Computed values

ωB97M-V//ωB97X-D3(BJ) run on the gas-phase oxidative addition Mo(EtCp)2 + H2O → MoH(EtCp)2(OH) (remark: this method missed its lab check on activation energies) finished: enthalpy of activation at 298 K (singlet pathway, from separated reactants) = 58.6 kJ/mol
GGA-PBEsol run on low-cristobalite SiO2(101) (single-silanol coverage: 4.9 nm⁻²), band of the torsion of OH bonded to Si (mixed with the bend of OH bonded to Hf; the lower in wavenumber of 2 such; one mode per cell) at the reacting site before the step O-Hf(C5H5)(OH)2* + H2O → O-Hf(OH)3* + CpH (earlier: HfCp(NMe2)3 binds at O-H and loses NMe2 as HNMe2, then H2O replaces the grafted group's NMe2 with OH, releasing HNMe2 (twice)), cell area 1.6 nm² (remark: not checked against measurements; less sure, as it couples to atoms that were held) finished: integrated IR absorption intensity per cell, polarised along the surface normal = 34 km/mol
ωB97X-D3(BJ) run on RhF6 + CH3SH → Rh(CH3S)F5 + HF (gas-phase protonolysis) (remark: spin-contaminated; a ground state's spin is unsure; a species has a lower, rearranged form) finished: r_Rh–S (new bond in product 1) = 2.35 Å, first-product Mayer bond order for the newly created Rh–S bond = 0.74, Hirshfeld charge of Rh in the first product = 0.81 e
DD-r2SCAN run on zinc-blende GaAs (F-43m), Se on As's site next to a vacancy of As, net spin 0 μB at charge +2 and 1 μB at charge +1 (remark: one charge is never the lowest (negative U); the pair isn't bound at some charges; the carrier changes its orbital on the way; one vibration describes it poorly; such barriers missed their lab check, and real ones can be far lower) finished: E_b (Marcus), electron capture, q = +2 = 0.03 eV, classical hole capture barrier at charge +1 from the configuration coordinate diagram = 0.00 eV, Marcus barrier for hole capture in charge state +1 = 0.00 eV
B3LYP-D4/C-PCM run on first intermediate in the aqueous cleavage of the Si-N bond of Si(OH)3-NHSi(NH2)3 (a cluster model of silicon nitride) by HF with H3O⁺, 3 further explicit waters, etchant at 1 mol/L, its parts already together, associative path; at this point: adduct finished: Si–N(leaving group) distance = 1.760 Å, internuclear separation R(Si–F) of the new bond = 1.747 Å, angle between the newly bound group and the leaving group at the reaction center = 89 deg
PBEsol on HSE06 geometries run on Si3N4 on the polar faces of Al0.25Ga0.75N, N vacancy (charge +1; 4.0 Å into the amorphous Si3N4 from the interface at the N face (000-1) of Al0.25Ga0.75N; nearest its centre are Si at 1.3 Å, N at 2.1 Å and Si at 2.2 Å) in a stack (remark: atoms' shifts narrowly missed their lab check; one small model of the interface) finished: defect-induced N 1s BE shift in the initial-state approximation (one atom, 3.2 Å from the defect center) = 0.62 eV, defect-induced Si 2p BE shift in the initial-state approximation (one atom, 3.2 Å from the defect center) = 0.30 eV, defect-induced Si 2p BE shift in the initial-state approximation (one atom, 3.3 Å from the defect center) = 0.31 eV, defect-induced Si 2p BE shift in the initial-state approximation (one atom, 3.4 Å from the defect center) = 1.05 eV
r2SCAN+rVV10 run on m-ZrO2 (111) slab in vacuum (P21/c, 6 cation layers), bare, doped with 1 Al for Zr and 1 interstitial H per 49 Å² cell, dopants in the middle layers (remark: not checked against measurements) finished: ECN_av(Al) = 5.8, mean distance from Al to its bonded neighbours = 1.946 Å, average Bader charge of Al = 2.52 e, shortest Al–H distance = 2.26 Å, average bond vector change in regions remote from the dopants = 0.04 Å
HISS run on near-interface interstitial H atom in the Al2SiO5-on-GaN(0001) stack, in a-Al2SiO5, 2.3 Å from interface 2 with the N face (000-1) of GaN, relaxed with 2 O bond(s) at charge +1 and 1 Al bond(s) at charge -1 (remark: one site in one model; the H stays a proton, with its electrons on the stack's own atoms; the same calculation in HSE06 missed its lab check) finished: Hubbard U of the defect level, U_eff, with q = 0 as the middle charge state = -3.39 eV
PBEsol on rescaled r2SCAN geometries run on triniobium aluminide (Pm-3n), isolated 1.76 nm thick (100) slab, 13 atomic layers thick, with two Al/Nb-terminated surfaces (remark: functionals differ widely on its moments) finished: density of states at the Fermi level = 1.23 states/(eV atom)
optB88-vdW//rev-vdW-DF2 run on the reaction Ta(NH3)Cp(CO)2* → TaCp(CO)2* + NH3* on N-terminated ε-TaN(10-11) (remark: the same calculation in rev-vdW-DF2 missed its lab check; a bond is so stretched that an adsorbate may be little more than its pieces; a pose with a barely broken bond is lower; further bonds break past the saddle) finished: activation barrier relative to the adsorbed reactant = 0.52 eV
r2SCAN+rVV10//rev-vdW-DF2 run on SiH3N(CH3)2 adsorbed on Si-terminated PtSi(011) (axes b < a < c) precovered with 3.8 CH2CHCH2 per nm², surface cell area 1.58 nm² (remark: the same calculation in rev-vdW-DF2 missed its lab check on clean surfaces; it binds differently on the clean surface) finished: change in E_ads with respect to the pristine surface (positive = less strongly bound) = 1.17 eV
r2SCAN+rVV10 run on m-Hf0.5Zr0.5O2 (001) slab in vacuum (P21/c, 6 cation layers), layer-ordered Hf/Zr, (2×1) surface cell, no adsorbates, 2 Lu on Hf sites with 1 O vacancy per 53 Å² cell, dopants one cation layer below the surface on the face with the lower pre-doping vacuum level (remark: not checked against measurements) finished: mean Δ bond vector, doped vs undoped, cation layer 1 from the face with the higher undoped vacuum level = 0.04 Å, mean Δ bond vector, doped vs undoped, cation layer 2 from the face with the higher undoped vacuum level = 0.05 Å, mean Δ bond vector, doped vs undoped, cation layer 3 from the face with the higher undoped vacuum level = 0.09 Å, mean Δ bond vector, doped vs undoped, cation layer 4 from the face with the higher undoped vacuum level = 0.20 Å, mean Δ bond vector, doped vs undoped, cation layer 5 from the face with the higher undoped vacuum level = 0.58 Å, mean Δ bond vector, doped vs undoped, cation layer 6 from the face with the higher undoped vacuum level = 0.77 Å
DD-RSH-CAM run on Al2SbAs (P-4m2), W_{i}, atomically ordered alloy (remark: a lower state may be missing; a further charge may be stable; this method missed its lab check) finished: lowest stable charge state = 0.00 e
GGA-PBEsol run on polar orthorhombic (Pca21) Hf0.5Zr0.5O2 with Ge on 6.25% of the cation sites and Ti on 6.25% of the cation sites, stress-free, one quasi-random Hf14Zr14Ge2Ti2O64 cell, uniform polarization reversal with oxygen crossing the cation planes, through Pbcm (remark: not checked against measurements) finished: activation barrier for ferroelectric switching = 141.6 meV per formula unit, total energy change on polarization reversal with the dopant configuration frozen = 0.5 meV per formula unit, ½ΔP on switching, c-axis component = 79.4 μC cm⁻²
HISS run on zircon-type ZrSiO4, La_{Zr}, total spin moment of 2 μB in the +1 charge state and 1 μB in the 0 charge state (remark: this method missed its lab check) finished: trap level E_t − E_v (+/0) = 0.58 eV, trap depth E_c − E_t (+/0) = 6.83 eV
HSE06 on r2SCAN geometries run on amorphous InZnO_x (In/Zn = 5/1), O atom (bonded to 4 In; 3.67 Å from the defect) at interstitial H (charge -1; as a hydroxyl; nearest metals In at 2.4 Å, In at 2.7 Å, In at 2.8 Å, In at 2.8 Å and Zn at 3.2 Å) (remark: such values missed their lab check; a learned potential made the glass; it may ionize in a larger cell; metals trap two of the electrons, and in HSE06 such forms are almost never as stable as charge +1; includes a lasting rearrangement of the glass) finished: ¹⁷O NMR quadrupolar coupling parameter C_Q = 4.22 MHz